Computed values

1. Cs2SeS2 [Cmc2_1]: r2SCAN+rVV10 distance to the next valence band 0.09 eV